Simulation summary

Task: estimate the PBEsol result for a silver atom occupying a copper lattice site (Ag_Cu) (site 2 of 2) in copper(II) tantalate (CuTa₂O₆) (space group Immm, No. 71) (site fraction 1/4) (remark: doubtful: the cell isn't fully relaxed).
Answer: net spin moment of the cell 2.741 μB and largest spin moment on one atom 0.581 μB

Task: estimate the r2SCAN result for a zinc atom occupying a gallium lattice site (Zn_Ga) in barium indium gallium oxide Ba₂InGaO₅ (space group Ima2, No. 46) (site fraction 1/4) (remark: doubtful: the moment doesn't fit the electron count, so bands are partly filled on this k-mesh).
Answer: net spin moment of the cell 0.778 μB and largest spin moment on one atom 0.142 μB